Calculated properties

Calculations on a neutral Al interstitial in Sc3ZnAl3Ge2 in P31m (27-atom cell) with HSEsol yield a mean density of states in a window of roughly ±0.4 eV centred on E_F of 0.355 states/eV per atom. With GGA-PBEsol, we obtain for the B_i^0 defect in Sr2Rh5Zn5 in #47 (24-atom cell, chemical potentials of the pure elements) a formation enthalpy of 0.21 eV. With EV93, we obtain for the In_Cd defect in MgCdZn4S6 in #160 (sublattice concentration 1/4) (remark: doubtful: the moment doesn't fit the electron count, so bands are partly filled on this k-mesh) a M_tot per cell of 0.780 Bohr magnetons and a largest on-site spin moment of 0.237 Bohr magnetons. With HSE, we obtain for a neutral Cu interstitial in SnSi11 in P31m (36-atom cell, Sn-rich) (remark: doubtful: it includes the strain energy of another functional's geometry) a formation enthalpy of 1.62 eV. Calculations on Mg2Cd4S4TeSe in #8 with MACE-MPA-0 (machine-learned potential) yield a Voigt–Reuss–Hill shear modulus of 14.35 GPa, a Young's modulus E in the Hill approximation of 38.97 GPa, a max. Γ phonon freq. (computed cell) of 290.4 cm-1, a mixing energy relative to MgCd2S2Te and MgCd2S2Se in the P3m1 structure of 4.895 meV atom⁻¹, a Voigt-Reuss-Hill Poisson ratio ν_VRH of 0.357 and an aggregate compressional wave velocity V_P of 3.933 km/s. With MACE-MPA-0 (machine-learned potential), we obtain for the V_Se^0 defect in TiMo3S6Se2 in #25 (48-atom cell, chemical potentials of the pure elements) (remark: doubtful: it includes the strain energy of another functional's geometry) a formation enthalpy of 2.26 eV. Calculations on Sr2ScO3F in #129 with SOGGA yield an electron effective mass m* of 0.44 mₑ. Calculations on the S_O defect in Ca4NiO6 in #167 (sublattice concentration 1/24) with HSE yield a theoretical largest E_g near the Fermi energy of 2.551 eV and a theoretical energy gap between occupied and unoccupied states of 2.551 eV. With GGA-PBEsol, we obtain for Ag2CuSnSe4 in #121 (remark: without LO-TO splitting) a highest optical phonon frequency at Γ of 209 cm-1. Calculations on a neutral Rh vacancy (site 1 of 2) in HfRh6Ga in P4/mmm (32-atom cell, from the pure elements) with GGA-PBEsol yield a formation enthalpy of 2.11 eV. With PBEsol+DMFT, we obtain for Ca2Mn2P2N (010) in #12 (film 3.7 angstroms in thickness) a largest long-lived d-shell local moment in the paramagnetic state of 1.266 Bohr magnetons, a largest equal-time local magnetic moment of any d shell of 2.283 Bohr magnetons and a quasi-particle mass in units of the bare band mass of 2.557. With vdW-DF3-opt1, we obtain for the Al_Sn defect in tin ditelluride in #186 (sublattice concentration 1/8) (remark: doubtful: it includes the strain energy of another functional's geometry) a substitution energy E_sub of -0.54 eV. With PET-OMat-S (machine-learned potential), we obtain for ordered CoGe0.2Si0.8 in #83 an elastic constant C11 of 193.7 GPa, an elastic constant C12 of 158.8 GPa, an elastic constant C13 of 177.5 GPa, an elastic constant C33 of 209.5 GPa and an elastic constant C44 of 51.77 GPa. Calculations on CaCoNiSi2 in I-4m2 with HSE yield a mean density of states in a window of roughly ±0.2 eV centred on E_F of 0.494 states/eV per atom. With r²SCAN, we obtain for a neutral Mn-on-Al antisite in Sc2Mn3Al in R-3m (24-atom cell, from the pure elements) (remark: doubtful) a formation enthalpy of -0.02 eV. Calculations on the (010) surface of La2PdNiCu in P21/m (6.2 Å film) with r²SCAN yield a surface energy of 1.10 J m-2. With vdW-DF-cx, we obtain for K2PdTe2 (100) in #71 (film 8.0 angstroms in thickness) a work function φ of 3.05 eV. Calculations on La2TaNbO8 in #8 with HSE yield a mixing energy relative to LaTaO4 and LaNbO4 in the Cmc21 structure of 0.582 meV atom⁻¹. With optB88-vdW, we obtain for the (100) surface of KGaPo2 in I4/mcm (8.7 Å film) an ionization potential (IP) of 5.00 eV. With HSE, we obtain for the V_Cd^0 defect (site 2 of 2) in CdBiSb in #1 (36-atom cell, chemical potentials of the pure elements) (remark: doubtful: it includes the strain energy of another functional's geometry) a formation enthalpy of 0.27 eV. Calculations on the Hf_Au defect in A15 Ti3Au (sublattice concentration 1/8) with HSE yield a substitution energy E_sub of 3.03 eV. Calculations on Ti5Ru6Sb in Immm with HISS (remark: doubtful: the average over energy may be far from the value at the Fermi level itself, and can even change the other way) yield a mean density of states in a window of roughly ±0.4 eV centred on E_F of 0.360 states/eV per atom. With rev-vdW-DF2, we obtain for TaNb2MoC2 in #156 a mean density of states in a window of roughly ±0.4 eV centred on E_F of 0.391 states/eV per atom. Calculations on Sr3Pd3Ga2Sn in #38 with PET-OMAD-S (machine-learned potential) yield a cell volume per atom of 22.2 Å³ per atom.